We ran hybrid DFT (HSE06) on SrPa₂O₆ (C2/c) and found that its calculated bandgap is 4.68 eV.